Calculated properties

Crystal & Symmetry & Functional & Lowest antisite pair formation energy [eV] \\
\hline
TaNaTe$_{2}$ & P2$_{1}$/m, No. 11 & r2SCAN+rVV10 & 3.39 \\